* cubic Si (110) on top of cubic Cu₃NbS₄ (110), lattice match 2: r²SCAN+rVV10 shortest nearest-neighbour distance across the interface 2.29 Å
* fcc Al (111) on top of monoclinic Ir₄Si₅ (101̄): r²SCAN+rVV10 work of separation per unit area 2.63 J m-2, shortest nearest-neighbour distance across the interface 2.38 Å, contact potential difference Φ(film) − Φ(substrate) -0.661 eV
* cubic Ca (111) on top of 4H SiC (101̄0): r²SCAN+rVV10 (remark: this method failed a lab check: work of separation) work of separation per unit area 2.76 J m-2
* rhombohedral PtTe (0001) on top of cubic Na₂Se (111): r²SCAN+rVV10 (remark: this method failed a lab check: work of separation) work of separation per unit area 0.306 J m-2
* tetragonal Hf₂Si (001) on top of monoclinic Ni₅Ge₃ (100): r²SCAN+rVV10 work of separation per unit area 4.85 J m-2, shortest nearest-neighbour distance across the interface 2.48 Å, contact potential difference Φ(film) − Φ(substrate) -0.436 eV
* bcc Li (100) on top of tetragonal Ni₂B (110): r²SCAN+rVV10 work of separation per unit area 2.67 J m-2, shortest nearest-neighbour distance across the interface 2.17 Å, contact potential difference Φ(film) − Φ(substrate) -1.71 eV
* rock-salt KH (110) on top of cubic Ge (110), lattice match 3: r²SCAN+rVV10 work of separation per unit area 1.30 J m-2, shortest nearest-neighbour distance across the interface 1.62 Å, interface dipole barrier -4.22 eV
* fluorite-type NiSi₂ (111) on top of monoclinic AlGa₃N₄ (010) [wurtzite (11-20)]: r²SCAN+rVV10 shortest nearest-neighbour distance across the interface 1.79 Å, interface dipole barrier 0.621 eV
* hexagonal C (0001) on top of hexagonal Li₃P (0001): r²SCAN+rVV10 (remark: this method failed a lab check: work of separation) work of separation per unit area 0.339 J m-2
* monoclinic Bi₂O₃ (010)/cubic MgS (100) junction: r²SCAN+rVV10 with HSE06 band edges barrier height for holes going from the film to the substrate -0.794 eV, barrier height for electrons going from the substrate to the film -1.57 eV
* Fm-3m Co2MnSi(110) on Pnma Sb2S3(100): r²SCAN+rVV10 with HSE06 band edges (remark: this method failed a lab check: a barrier's change between two metals on one substrate) n-type Schottky barrier 0.524 eV, p-type Schottky barrier 1.26 eV
* cubic TaC (100) on top of hexagonal BaAgSb (101̄0): r²SCAN+rVV10 shortest nearest-neighbour distance across the interface 2.27 Å, interface dipole barrier 0.165 eV
* orthorhombic V₆Si₅ (010) on top of cubic SrO (100): r²SCAN+rVV10 (remark: this method failed a lab check: work of separation) work of separation per unit area 1.09 J m-2
* Pnma PtGe(001) on Imma Zn2SnO4(011) [spinel (111)]: r²SCAN+rVV10 shortest nearest-neighbour distance across the interface 1.78 Å, interface dipole barrier -0.966 eV
* P2/c MgWO4(010) on I4/mmm Ba4As2O(101): r²SCAN+rVV10 with HSE06 band edges barrier height for holes going from the film to the substrate -4.18 eV, barrier height for electrons going from the substrate to the film -0.497 eV
* rutile IrO₂ (100) on top of monoclinic AlGa₃N₄ (010) [wurtzite (11-20)]: r²SCAN+rVV10 (remark: this method failed a lab check: work of separation) work of separation per unit area 2.42 J m-2